First-principles data

LDA run on stibnite Sb2S3 [Pnma] finished: calculated direct band gap = 1.071 eV; vs measured: smallest direct gap 1.72 eV (single crystal, direct, optical absorption)
rev-vdW-DF2 run on GaAlTeS [P3m1], -0.8% biaxial strain in the (0001) plane finished: calculated band-gap energy = 0.80 eV